Simulation summary

ωB97M-V//ωB97X-D3(BJ) run on gas-phase dissociative electron attachment e⁻ + Mg(NMe2)(OH) → Mg(OH) + NMe2⁻ (remark: not checked against measurements) finished: thermochemical threshold energy at 0 K = 2.43 eV
r2SCAN+rVV10 run on Ge-doped monoclinic Hf0.5Zr0.5O2 (P21/c) with 18.8% of cation sites substituted, stress-free, one quasi-random Hf13Zr13Ge6O64 cell (remark: the monoclinic phase is strongly distorted) finished: mean static permittivity (at fixed strain) = 18.7, lowest principal static permittivity (at fixed strain) = 15.5, middle principal static permittivity (at fixed strain) = 19.3, highest principal static permittivity (at fixed strain) = 21.3
r2SCAN meta-GGA run on a-InGaZnO (In:Ga:Zn = 4:1:1), In atom (bonded to 6 O; to 7 O without the defect; 3.23 Å from the defect) at interstitial H (charge -1; as a hydroxyl; nearest metals In at 2.3 Å, Zn at 2.4 Å, In at 2.5 Å, Zn at 2.5 Å and In at 2.7 Å) (remark: not checked against measurements; a learned potential made the glass; it may ionize in a larger cell; metals trap two of the electrons, and in HSE06 such forms are almost never as stable as charge +1; without the cell's charged background, about 0.2 eV higher per unit of positive charge; with the core hole its sign may differ) finished: initial-state In 1s binding-energy shift (relative to its element's mean in the defect-free film) = 0.03 eV, initial-state In 1s binding-energy shift (relative to the same atom without the defect) = -0.09 eV
r2SCAN meta-GGA run on ZnO (space group P63mc) with 2.08% Ga occupancy of the Zn sites (8.8×10²⁰ Ga atoms per cm³), periodic array of neutral dopants, at the undoped r2SCAN lattice, no spin-orbit coupling (remark: the same calculation in HSE06 missed its lab check) finished: rise of the absorption edge (undoped host with as many electrons in rigid bands) = 1.176 eV, optical effective mass (undoped host with as many electrons in rigid bands) = 0.437 m_e, unscreened plasma energy (undoped host with as many electrons in rigid bands) = 1.67 eV
rev-vdW-DF2//r2SCAN+rVV10 run on NH3 on Si(110) whose top Si atoms each carry one H, coverage 0.80 per nm², intact (remark: not checked against measurements) finished: adsorption energy (negative if bound) = -0.15 eV
PBE0-D3(BJ)/SMD//B3LYP-D4 run on aqueous cleavage of the Si-N bond of Si(OH)2-NH in the ring Si(OH)2NH(SiH2NH)2 (a cluster model of silicon nitride) by F⁻, 3 further explicit waters, etchant at 1 mol/L, associative path (remark: this method missed its lab check; the change with temperature is unreliable; ωB97M-V's Si-N barriers are far below those from measured etch rates) finished: log10 of the Eyring rate per bond in s⁻¹ (80 °C, 1 mol/L of etchant) = 1.5
ωB97M-V//r2SCAN+rVV10 run on bare a-HfO2, ligand transfer O* + COCl2 → O-COCl* + Cl*, which hands Cl to a top Hf atom (originally bonded to 5 O), 1.19 nm² cell (remark: not checked against measurements; one patch of a glass that a learned potential made) finished: adsorption energy before reaction (negative if bound) = -1.15 eV, reaction energy (from the separated reactants to the product) = -3.38 eV, reaction energy (from the separated reactants to the product, at the best site found) = -3.97 eV
r2SCAN ΔSCF on r2SCAN+rVV10 geometries run on clean (010)-oriented NiSi surface (Pnma convention, b shorter than a and c), surface Ni atom (bonded to 5 Si, and to Hf of the adsorbate; 0.2 Å below the adsorbate-free surface's top heavy atom) beside intact adsorbed HfCl4, coverage 0.89 per nm² (remark: its lab check passed, but had no case like this; the thin slab distorts; the surface is metastable, as it has a lower form) finished: core-level Ni 2p3/2 binding-energy shift (relative to the substrate's own line) = 0.13 eV, initial-state part of the Ni 2p3/2 shift (relative to the substrate's own line) = 0.11 eV, final-state (screening) part of the Ni 2p3/2 shift (relative to the substrate's own line) = 0.02 eV
HSE06 (relaxed in HSE06) run on O-site F dopant in amorphous InGaZnO (In/Ga/Zn = 2/1/3), at an O site originally bonded to Ga at 1.89 Å, In at 2.09 Å, In at 2.19 Å, Fermi level at the conduction band minimum, against ½F2 and ½O2 (remark: a learned potential made the glass; not checked against measurements; one site in one model; may include the glass's own relaxation) finished: formation energy (charge -1) = 0.85 eV
CCSD(T)//ωB97X-D3(BJ) run on gas-phase dissociative ionization e⁻ + GeMe(NH2)2 → Ge(NH2)2⁺ + CH3 + 2 e⁻ (remark: not checked against measurements) finished: thermochemical threshold energy at 0 K = 9.74 eV
HSE06 ΔSCF on r2SCAN+rVV10 geometries run on amorphous Al2O3 with 7.2 F atoms/nm², C atom (bonded to 3 H and Ga, and to Al of the surface) of intact adsorbed GaMe3, coverage 0.90 per nm² (remark: its lab check passed, but had no case like this; one small patch, and a learned potential made the glass; the surface is metastable, as it has a lower form; at best metastable, as a reacted form is lower; a bond of the surface opens) finished: core-level C 1s binding energy (from the vacuum level of the adsorbate-free surface, calibrated to one measured line) = 290.77 eV
r2SCAN-D4//PBE0-D3(BJ) run on gas-phase reaction Ir(C5Me5)(C2H4)2 + NH3 → Ir(NH2)(C2H4)2 + C5Me5H (remark: not checked against measurements) finished: reaction enthalpy at 298 K = 216.9 kJ/mol
ωB97M-V/SMD//B3LYP-D4 run on intermediate 2 of the Ga(OH)2(H2O)-NHGa(OH)2(H2O) + HF2⁻ reaction in water (Ga–N scission, cluster model of GaN), 3 further explicit waters, etchant at 1 mol/L, a path on which the metal first binds the new group; at this point: with the bond whole and a new group other than water on the metal finished: Ga-N Wiberg bond order (bond to the leaving group) = 0.53, intrinsic atomic orbital charge on the central Ga = 1.37 e, intrinsic atomic orbital charge on the leaving N = -0.95 e
HSE06 hybrid DFT run on O-site N dopant in amorphous InGaZnO (In/Ga/Zn = 1/1/2), at an O site originally bonded to Ga at 1.84 Å, Ga at 1.88 Å, Zn at 1.97 Å (remark: a learned potential made the glass; not checked against measurements, and a related check on crystals missed; a single hole may be bound too weakly; one site in one model; includes a lasting rearrangement of the glass) finished: transition level below conduction band (+1/0) = 0.40 eV, transition level above valence band (+1/0) = 2.11 eV
harmonic transition-state theory on optB88-vdW//rev-vdW-DF2 run on the reaction CH3CHOH* → CH3CHO* + H* on Ru(0001) (remark: the same calculation in rev-vdW-DF2 missed its lab check on barriers) finished: log10 of the forward rate constant in s⁻¹ (200 °C) = 7.4, log10 of the forward rate constant in s⁻¹ (300 °C) = 8.4, log10 of the forward rate constant in s⁻¹ (400 °C) = 9.2, log10 of the backward rate constant in s⁻¹ (300 °C, per site at unit coverages) = 2.7
ωB97M-V/SMD//B3LYP-D4 run on the aqueous oxidation of the Ge-Ge bond of GeH2(GeH3)-GeH3 (a cluster model of germanium) by HO2⁻, 3 further explicit waters, etchant at 1 mol/L, one-step oxidation (remark: this method missed its lab check; probably too high, as this functional overestimates saddles with a long O-O bond) finished: Gibbs energy of the transition state relative to the separated reactants (2 Ge-O bonds form, Ge-Ge breaks, O-O breaks and H transfer, 25 °C) = 120.7 kJ/mol